First-principles data

Rh4Mg3La in P4/mmm by r2SCAN → shear modulus 44.9 GPa, Young's modulus 119 GPa, Poisson ratio 0.32, density 7.76 g/cm³, hydrostatic bulk modulus 112 GPa, universal anisotropy index 0.03
CrCoAl12 in Amm2 by r2SCAN → shear modulus 67.4 GPa, Young's modulus 167 GPa, Poisson ratio 0.24, density 3.44 g/cm³, hydrostatic bulk modulus 108 GPa, universal anisotropy index 0.29
ZnCuCoMn in F-43m by r2SCAN → shear modulus 66.7 GPa, Young's modulus 173 GPa, Poisson ratio 0.30, density 8.19 g/cm³, hydrostatic bulk modulus 141 GPa, universal anisotropy index 3.3
Mo4W4V3 in C2/m by r2SCAN → shear modulus 117 GPa, Young's modulus 308 GPa, Poisson ratio 0.31, density 12.7 g/cm³, hydrostatic bulk modulus 271 GPa, universal anisotropy index 0.23
Pt2NiSc in P4/mmm by r2SCAN → shear modulus 97.5 GPa, Young's modulus 251 GPa, Poisson ratio 0.29, density 13.9 g/cm³, hydrostatic bulk modulus 198 GPa, universal anisotropy index 0.33
In3Ir2Sr3 in Cmcm by r2SCAN → shear modulus 18.3 GPa, Young's modulus 49.2 GPa, Poisson ratio 0.34, density 7.55 g/cm³, hydrostatic bulk modulus 50.4 GPa, universal anisotropy index 0.41
ZnCu2Sr2O2S2 in I4/mmm by r2SCAN → shear modulus 48.1 GPa, Young's modulus 122 GPa, Poisson ratio 0.27, density 5.44 g/cm³, hydrostatic bulk modulus 84.3 GPa, universal anisotropy index 0.25
FeMgP in P4/nmm by r2SCAN → shear modulus 67.5 GPa, Young's modulus 167 GPa, Poisson ratio 0.24, density 4.16 g/cm³, hydrostatic bulk modulus 105 GPa, universal anisotropy index 0.06
SeO2 in P212121 by r2SCAN+rVV10 → shear modulus 20.3 GPa, Young's modulus 48.1 GPa, Poisson ratio 0.18, density 4.29 g/cm³, hydrostatic bulk modulus 23.4 GPa, universal anisotropy index 1.7; vs observed: SeO2 (selenolite, tetragonal, P42/mbc): density 4.161 g/cm³ (299 K, X-ray diffraction)
Sn3GaSc2 in I41/amd by r2SCAN → shear modulus 45.6 GPa, Young's modulus 113 GPa, Poisson ratio 0.24, density 6.47 g/cm³, hydrostatic bulk modulus 70.9 GPa, universal anisotropy index 0.50
La2SrS2F4 in I4/mmm by r2SCAN → shear modulus 47.2 GPa, Young's modulus 121 GPa, Poisson ratio 0.28, density 5.15 g/cm³, hydrostatic bulk modulus 91.6 GPa, universal anisotropy index 0.06
C2H2N6 in P21/c by r2SCAN+rVV10 → shear modulus 13.3 GPa, Young's modulus 34.2 GPa, Poisson ratio 0.29, density 1.95 g/cm³, hydrostatic bulk modulus 20.3 GPa, universal anisotropy index 42
InPdTe4 in C2/m by r2SCAN+rVV10 → shear modulus 20.7 GPa, Young's modulus 54.8 GPa, Poisson ratio 0.33, density 7.41 g/cm³, hydrostatic bulk modulus 49.8 GPa, universal anisotropy index 1.6
Sr2MgPt4Si3 in P-4m2 by r2SCAN → shear modulus 30.4 GPa, Young's modulus 83.9 GPa, Poisson ratio 0.38, density 9.34 g/cm³, hydrostatic bulk modulus 115 GPa, universal anisotropy index 1.5
ordered GeSe0.5S0.5 in P21/m by r2SCAN+rVV10 → shear modulus 21.6 GPa, Young's modulus 52.3 GPa, Poisson ratio 0.21, density 4.76 g/cm³, hydrostatic bulk modulus 26.2 GPa, universal anisotropy index 1.5
Rh2Ni2Ti3 in C2/m by r2SCAN → shear modulus 56.8 GPa, Young's modulus 155 GPa, Poisson ratio 0.37, density 8.11 g/cm³, hydrostatic bulk modulus 191 GPa, universal anisotropy index 1.6
Al4Nb2Sc in I4/mmm by r2SCAN → shear modulus 83.8 GPa, Young's modulus 205 GPa, Poisson ratio 0.22, density 4.51 g/cm³, hydrostatic bulk modulus 124 GPa, universal anisotropy index 0.29
La4PdCu3 in Pmm2 by r2SCAN → shear modulus 9.7 GPa, Young's modulus 27.5 GPa, Poisson ratio 0.41, density 7.00 g/cm³, hydrostatic bulk modulus 53.1 GPa, universal anisotropy index 1.6
LaCa3 in P4/nmm by r2SCAN → shear modulus 11.1 GPa, Young's modulus 27.9 GPa, Poisson ratio 0.25, density 2.56 g/cm³, hydrostatic bulk modulus 18.9 GPa, universal anisotropy index 2.3
Ba3ZrRuO7 in I4mm by r2SCAN → shear modulus 66.2 GPa, Young's modulus 169 GPa, Poisson ratio 0.27, density 6.50 g/cm³, hydrostatic bulk modulus 125 GPa, universal anisotropy index 0.24
CuHf2Ge4 in Cmcm by r2SCAN → shear modulus 79.5 GPa, Young's modulus 197 GPa, Poisson ratio 0.24, density 10 g/cm³, hydrostatic bulk modulus 126 GPa, universal anisotropy index 0.25
BaAgAu2Ga2 in P-3m1 by r2SCAN → shear modulus 25.2 GPa, Young's modulus 67.4 GPa, Poisson ratio 0.34, density 9.54 g/cm³, hydrostatic bulk modulus 67.9 GPa, universal anisotropy index 0.71
Ga2RhTi5 in I4/mmm by r2SCAN → shear modulus 54.5 GPa, Young's modulus 144 GPa, Poisson ratio 0.33, density 6.43 g/cm³, hydrostatic bulk modulus 137 GPa, universal anisotropy index 0.59
BeLiP in P4/nmm by r2SCAN → shear modulus 46.1 GPa, Young's modulus 112 GPa, Poisson ratio 0.21, density 1.99 g/cm³, hydrostatic bulk modulus 63.8 GPa, universal anisotropy index 1.1; vs observed: density 1.98 g/cm³ (anti-PbFCl type)